First-principles data

DFT (PBEsol) predicts that Cs2 Mn1 Se2 (Ibam, No. 72) (remark: not the ground state) has a largest local spin magnetic moment μ_spin of 4.231 Bohr magnetons.
r2SCAN meta-GGA gives Br2 Cl4 Rb2 V1(101) surface (I4/mmm, No. 139) (11.5 Å film) a largest local spin magnetic moment μ_spin of 1.005 Bohr magnetons.
HSE12 gives F1 Nd1 S1(100) surface (P4/nmm, No. 129) (5.8 Å film) a largest local spin magnetic moment μ_spin of 2.973 Bohr magnetons.
HSE06 hybrid DFT predicts that In1 N1 Ti1 Y2 (P4/mmm, No. 123) has a largest local spin magnetic moment μ_spin of 1.015 Bohr magnetons.
HSE06 hybrid DFT predicts that Cl5 Cs2 Ir1 O1(001) surface (Cmcm, No. 63) (12.9 Å film) has a largest local spin magnetic moment μ_spin of 0.878 Bohr magnetons.
DFT-LDA predicts that Br6 Mg2 Ni1 (C2/m, No. 12) has a largest local spin magnetic moment μ_spin of 1.331 Bohr magnetons.
r2SCAN+D3(BJ)-ATM predicts that Br5 Cl1 Cs2 Ir1(100) surface (I4mm, No. 107) (3.7 Å film) has a largest local spin magnetic moment μ_spin of 0.596 Bohr magnetons.
HSE12s predicts that MnAsSe2S2 (P-1) has a largest local spin magnetic moment μ_spin of 3.794 Bohr magnetons.
r2SCAN+rVV10 predicts that Cu1 F11 Na1 Zr2 (P-1, No. 2) has a largest local spin magnetic moment μ_spin of 0.813 Bohr magnetons.
DFT-LDA predicts that As18 Bi1 In17 (R3m, No. 160) (remark: doubtful) has a largest local spin magnetic moment μ_spin of 0.017 Bohr magnetons.
HSE06 hybrid DFT gives Ba3 Hf2 Mo1 O9 (P-3m1, No. 164) a largest local spin magnetic moment μ_spin of 1.606 Bohr magnetons.
N12 gives Sc2CrF8 (C2/m) a largest local spin magnetic moment μ_spin of 3.646 Bohr magnetons.
r2SCAN meta-GGA gives Ca1 O5 V2 (Pmmn, No. 59) a largest local spin magnetic moment μ_spin of 0.979 Bohr magnetons.
DFT (PBEsol) gives a substitutional vanadium impurity at the titanium site (site 1 of 2) in La2 O9 Si1 Ti2 (C2/m, No. 12) (1 in 4) a largest local spin magnetic moment μ_spin of 0.822 Bohr magnetons.
HSE12s predicts that the (11-20) surface of Rb2MnHgCl6 (R-3) (10.9 Å film) (remark: not the ground state) has a largest local spin magnetic moment μ_spin of 4.612 Bohr magnetons.
HSE06 hybrid DFT predicts that alpha-TeVO4(001) surface (P21/c, No. 14) (18.1 Å film) has a largest local spin magnetic moment μ_spin of 0.818 Bohr magnetons.